compound  symmetry  case  theory  remark  directionally averaged hole effective mass (harmonic mean) [m0]
C10H6F6N2O2  P-1  -  r2SCAN+D4  -  5.222
AlH3  R-3c  at 15 GPa  PBEsol  -  0.636
post-perovskite CaPtO3  -  applied [100]–[010] shear of +1.5%  PBEsol  doubtful  1.982
C6H3Cl3  C2/c, no. 15  under 4 GPa  LDA (VWN)  -  1.398